amorphous SiO2 slab with an areal density of 4.1 OH per nm², etch step (*O)2SiF(OH) + HF(g) + NH3(g) → (*O)SiF2(OH) + *OH + NH3(g) (HF breaking the Si-O back bond, with NH3 as the proton's relay), one Si at the site coordinated before the step to F at 1.59 Å and O at 1.59, 1.61 and 1.63 Å, 1.45 nm² simulation cell
functional: RPBE//r2SCAN+rVV10
remark: r2SCAN+rVV10 missed its lab check on barriers; a better way to the gas may need less; one patch of a glass that a learned potential made; one site of one small amorphous model; the reference surface relaxed to a lower form; the surface is metastable, as it has a lower form
highest overall barrier between any state and a later state, with the desorption step counted: 0.76 eV